Relaxed structures from a DFT study of Ga on Al's site in Al8SbAs7 (F-43m)

They can include metastable forms and reference structures, such as a clean host or a free molecule. Learned potentials proposed many of the starting structures, and made any amorphous part.

A periodic cell (Al31As28GaSb4), relaxed in r2SCAN:
64
Lattice="0 11.485 0 -11.485 0 0 0 0 11.485" pbc="T T T"
As -2.871 2.869 0.004
As -8.615 8.614 0.005
Al -4.314 1.43 1.43
Al -1.432 4.307 1.43
Al -10.058 7.173 1.43
Al -7.178 10.054 1.431
Ga -10.001 1.485 1.472
Al -7.241 4.247 1.5
Al -4.25 7.236 1.494
Al -1.504 9.985 1.502
As -2.877 0.006 2.873
As -5.738 2.87 2.871
As -0.005 2.867 2.866
As -8.617 5.75 2.872
As -2.873 5.734 2.868
As -11.482 8.611 2.871
As -5.751 8.613 2.869
As -8.619 11.481 2.866
Al -7.244 1.495 4.243
Al -9.993 4.243 4.243
Al -1.499 7.233 4.247
Al -4.253 9.988 4.248
Al -1.431 1.429 4.307
Al -4.312 4.31 4.311
Al -7.176 7.175 4.311
Al -10.058 10.055 4.306
Sb -5.749 0 5.74
As -8.615 2.872 5.748
As -2.871 2.87 5.734
As -5.743 5.743 5.741
Sb -0.003 5.737 5.74
As -8.617 8.616 5.733
As -2.873 8.613 5.746
As -0.003 11.484 5.741
Al -10.056 1.43 7.173
Al -4.248 1.492 7.235
Al -1.498 4.244 7.238
Al -7.175 4.31 7.174
Al -9.994 7.237 7.234
Al -4.313 7.173 7.175
Al -7.242 9.988 7.238
Al -1.434 10.051 7.172
As -8.616 0.007 8.613
As -11.481 2.869 8.614
As -5.747 2.871 8.611
As -8.615 5.739 8.61
As -2.872 5.747 8.613
As -5.739 8.613 8.613
As -0.008 8.614 8.613
As -2.871 11.477 8.612
Al -1.497 1.492 9.989
Al -4.247 4.245 9.989
Al -7.24 7.236 9.99
Al -9.991 9.988 9.989
Al -7.175 1.432 10.053
Al -10.055 4.311 10.051
Al -1.434 7.173 10.052
Al -4.314 10.052 10.052
As -5.745 -0.001 11.482
As -8.61 2.878 11.477
Sb -5.746 5.739 11.483
As -0.002 5.741 11.482
As -2.873 8.613 11.476
Sb -0.009 11.474 11.483

A periodic cell (Al31As28GaSb4), relaxed in r2SCAN:
64
Lattice="0 11.485 0 -11.485 0 0 0 0 11.485" pbc="T T T"
As -2.869 2.874 0.001
As -8.609 8.615 -0.001
Al -4.312 1.435 1.428
Al -1.431 4.312 1.427
Al -10.051 7.175 1.427
Al -7.174 10.055 1.428
Al -9.989 1.497 1.492
Al -7.236 4.247 1.493
Al -4.245 7.24 1.489
Al -1.492 9.991 1.492
As -2.868 0.01 2.865
As -5.735 2.873 2.869
As -0.003 2.875 2.866
As -2.871 5.737 2.865
As -8.61 5.751 2.867
As -11.475 8.615 2.866
As -5.744 8.618 2.865
As -8.612 11.481 2.866
Al -7.238 1.496 4.242
Al -9.987 4.249 4.242
Al -1.494 7.236 4.239
Al -4.247 9.996 4.241
Al -1.428 1.432 4.306
Al -4.31 4.313 4.308
Al -7.17 7.177 4.306
Al -10.051 10.054 4.306
As -11.48 0.002 5.737
Sb -5.74 0.003 5.738
As -8.611 2.874 5.743
As -2.867 2.873 5.729
Sb -11.483 5.745 5.737
As -5.742 5.743 5.739
As -8.609 8.617 5.732
As -2.861 8.624 5.735
Al -10.05 1.432 7.172
Al -4.244 1.499 7.233
Al -1.491 4.246 7.232
Al -7.173 4.311 7.174
Al -9.986 7.24 7.233
Ga -4.301 7.18 7.165
Al -7.231 9.989 7.234
Al -1.427 10.057 7.172
As -8.608 0.006 8.607
As -11.477 2.87 8.61
As -5.746 2.872 8.61
As -8.614 5.737 8.608
As -2.865 5.748 8.61
As -5.734 8.613 8.612
As -0.002 8.617 8.608
As -2.87 11.481 8.607
Al -7.174 1.432 10.05
Al -1.496 1.496 9.984
Al -4.246 4.249 9.982
Al -10.053 4.309 10.048
Al -7.236 7.235 9.982
Al -1.429 7.176 10.048
Al -9.985 9.991 9.984
Al -4.31 10.055 10.047
Sb -11.481 0.001 11.479
As -5.741 0.001 11.48
As -8.611 2.874 11.475
As -11.481 5.743 11.479
Sb -5.74 5.743 11.479
As -2.868 8.618 11.473

A periodic cell (Al63As56GaSb8), relaxed in r2SCAN:
128
Lattice="-11.485 0 11.485 0 11.485 11.485 -11.485 11.485 0" pbc="T T T"
As -2.87 2.871 0.005
Sb -5.744 5.741 0.002
As -8.615 8.616 0.007
As -2.873 0.009 2.873
As -5.736 2.871 2.872
As -0.003 2.868 2.87
As -8.613 5.749 2.872
As -2.87 5.736 2.871
As -11.477 8.614 2.87
As -5.749 8.614 2.871
As -8.618 11.481 2.868
Al -4.31 4.311 4.312
Al -7.174 7.175 4.312
Al -10.054 10.055 4.31
Al -12.915 12.916 4.311
Sb -5.742 0 5.744
As -8.615 2.871 5.75
As -2.871 2.871 5.737
Sb -11.486 5.743 5.743
As -5.742 5.743 5.743
Sb 0 5.741 5.741
As -14.356 8.614 5.75
As -8.615 8.614 5.737
As -2.871 8.614 5.75
As -11.484 11.486 5.743
Sb -5.746 11.485 5.739
As -8.613 14.356 5.748
Al -7.174 4.312 7.174
Al -9.989 7.238 7.239
Al -4.311 7.174 7.174
Al -7.239 9.989 7.239
Al -12.916 10.055 7.173
Al -10.053 12.917 7.174
Al -15.732 12.982 7.239
Al -12.981 15.731 7.238
As -8.612 0.006 8.613
As -11.481 2.873 8.614
As -5.749 2.873 8.615
As -14.357 5.749 8.615
As -8.614 5.736 8.615
As -2.871 5.749 8.613
As -17.222 8.613 8.616
As -11.491 8.615 8.613
As -5.736 8.615 8.614
As -0.006 8.613 8.614
As -14.356 11.48 8.614
As -8.614 11.492 8.614
As -2.872 11.48 8.614
As -11.479 14.356 8.614
As -5.749 14.355 8.614
As -8.614 17.222 8.615
Al -7.238 7.239 9.989
Al -9.989 9.989 9.989
Al -12.981 12.982 9.99
Al -15.731 15.733 9.989
Al -10.054 4.309 10.056
Al -12.915 7.175 10.054
Al -15.796 10.055 10.054
Al -4.31 10.053 10.054
Al -18.66 12.916 10.055
Al -7.174 12.916 10.054
Al -10.054 15.796 10.054
Al -12.917 18.659 10.054
As -8.61 2.873 11.482
As -11.485 5.742 11.485
Sb -5.745 5.742 11.486
As -14.356 8.614 11.478
As -8.614 8.614 11.491
As -2.873 8.612 11.48
As -17.227 11.486 11.485
Sb -11.485 11.485 11.486
As -5.742 11.485 11.485
As -14.357 14.357 11.492
As -8.614 14.356 11.479
As -11.485 17.228 11.485
Sb -11.491 22.959 11.486
Al -12.913 4.309 12.916
Al -10.054 7.174 12.917
Al -18.66 10.056 12.917
Al -7.174 10.054 12.917
Al -15.796 12.916 12.917
Al -4.311 12.917 12.915
Al -12.916 15.796 12.917
Al -10.053 18.658 12.917
Al -15.731 7.238 12.98
Al -12.981 9.989 12.982
Ga -21.488 12.967 12.962
Al -9.989 12.981 12.982
Al -18.725 15.731 12.986
Al -7.24 15.73 12.983
Al -15.734 18.722 12.982
Al -12.987 21.471 12.988
As -8.615 5.75 14.358
As -11.479 8.614 14.357
As -5.748 8.615 14.357
As -14.356 11.491 14.357
As -8.613 11.479 14.357
As -17.221 14.356 14.358
As -11.491 14.356 14.357
As -14.355 17.223 14.357
Al -12.981 7.238 15.732
Al -15.731 9.989 15.732
Al -18.727 12.981 15.728
Al -7.238 12.981 15.733
Al -21.473 15.729 15.729
Al -9.989 15.732 15.732
Al -12.98 18.725 15.731
Al -15.731 21.474 15.733
Al -10.054 10.054 15.797
Al -12.916 12.916 15.797
Al -15.796 15.798 15.796
Al -18.657 18.659 15.796
As -8.614 8.613 17.221
As -11.485 11.485 17.229
As -14.357 14.356 17.221
As -17.228 17.227 17.229
Al -12.916 10.054 18.66
Al -10.054 12.916 18.661
Al -15.734 12.98 18.721
Al -12.983 15.733 18.723
Al -18.66 15.796 18.66
Al -21.475 18.722 18.722
Al -15.796 18.659 18.66
Al -18.723 21.472 18.723
Al -12.979 12.982 21.475
Al -15.732 15.731 21.474
Al -18.724 18.724 21.477
Al -21.471 21.474 21.472

A periodic cell (Al31As28GaSb4), relaxed in HSE06:
64
Lattice="0 11.485 0 -11.485 0 0 0 0 11.485" pbc="T T T"
As -5.744 0 -0.001
As -2.874 2.871 0.006
As -0.001 5.743 -0.001
As -8.614 8.612 0.005
Al -4.315 1.43 1.432
Al -1.432 4.308 1.431
Al -10.056 7.173 1.431
Al -7.179 10.054 1.431
Ga -9.999 1.487 1.479
Al -7.242 4.245 1.498
Al -4.25 7.236 1.495
Al -1.501 9.985 1.5
As -2.875 0.006 2.871
As -5.738 2.871 2.87
As -0.007 2.869 2.87
As -8.616 5.75 2.87
As -2.873 5.733 2.869
As -11.481 8.611 2.872
As -5.752 8.614 2.869
As -8.617 11.48 2.87
Al -7.242 1.495 4.245
Al -9.991 4.244 4.245
Al -1.501 7.235 4.247
Al -4.25 9.986 4.247
Al -1.434 1.429 4.308
Al -4.314 4.309 4.31
Al -7.177 7.173 4.311
Al -10.057 10.053 4.308
As -0.001 0 5.739
As -8.615 2.871 5.748
As -2.872 2.871 5.733
As -5.744 5.742 5.739
Sb -0.003 5.74 5.741
As -8.615 8.615 5.732
As -2.873 8.613 5.75
Sb -5.746 11.483 5.741
Al -10.056 1.43 7.173
Al -4.25 1.495 7.235
Al -1.498 4.244 7.239
Al -7.176 4.31 7.171
Al -9.991 7.236 7.235
Al -4.315 7.172 7.174
Al -7.242 9.988 7.239
Al -1.433 10.053 7.172
As -8.616 0.008 8.614
As -11.478 2.87 8.613
As -5.751 2.872 8.611
As -8.615 5.734 8.611
As -2.873 5.75 8.612
As -5.737 8.613 8.612
As -0.009 8.611 8.61
As -2.874 11.477 8.61
Al -1.501 1.496 9.986
Al -4.249 4.245 9.988
Al -7.241 7.237 9.987
Al -9.99 9.984 9.986
Al -7.175 1.43 10.052
Al -10.057 4.31 10.053
Al -1.434 7.172 10.053
Al -4.315 10.052 10.053
As -8.611 2.874 11.474
Sb -5.745 5.741 11.483
As -2.874 8.613 11.476
Sb -0.008 11.478 11.48

A periodic cell (Al31As28GaSb4), relaxed in DD-RSH-CAM with forces of up to 0.11 eV/Å left:
64
Lattice="0 11.485 0 -11.485 0 0 0 0 11.485" pbc="T T T"
As -5.744 0 -0.001
As -2.874 2.871 0.006
As -8.614 8.612 0.005
Al -4.315 1.43 1.432
Al -1.434 4.31 1.431
Al -10.056 7.173 1.431
Al -7.177 10.052 1.431
Ga -9.998 1.488 1.481
Al -7.24 4.247 1.497
Al -4.25 7.236 1.495
Al -1.503 9.983 1.501
As -2.875 0.006 2.871
As -5.738 2.871 2.87
As -0.012 2.874 2.875
As -8.616 5.75 2.87
As -2.874 5.734 2.87
As -11.481 8.611 2.872
As -5.751 8.613 2.87
As -8.611 11.474 2.875
Al -7.24 1.495 4.247
Al -9.991 4.246 4.247
Al -1.501 7.236 4.247
Al -4.25 9.986 4.247
Al -1.436 1.429 4.31
Al -4.314 4.309 4.311
Al -7.177 7.173 4.311
Al -10.057 10.051 4.31
As -0.001 0 5.74
As -8.615 2.871 5.748
As -2.872 2.872 5.734
As -5.744 5.743 5.739
Sb -0.004 5.741 5.742
As -8.614 8.614 5.733
As -2.874 8.613 5.75
Sb -5.745 11.482 5.742
Al -10.056 1.43 7.173
Al -4.25 1.495 7.235
Al -1.499 4.245 7.24
Al -7.176 4.311 7.171
Al -9.99 7.236 7.235
Al -4.315 7.172 7.174
Al -7.242 9.988 7.239
Al -1.433 10.052 7.172
As -8.616 0.008 8.613
As -11.478 2.87 8.612
As -5.75 2.873 8.61
As -8.614 5.735 8.61
As -2.873 5.75 8.612
As -5.736 8.613 8.612
As -0.009 8.611 8.609
As -2.875 11.476 8.609
Al -1.503 1.496 9.984
Al -4.248 4.245 9.987
Al -7.24 7.237 9.987
Al -9.989 9.982 9.985
Al -7.174 1.43 10.051
Al -10.057 4.312 10.051
Al -1.434 7.172 10.053
Al -4.315 10.052 10.053
As -8.607 2.879 11.469
Sb -5.744 5.742 11.482
As -0.002 5.743 11.484
As -2.875 8.612 11.475
Sb -0.014 11.472 11.475
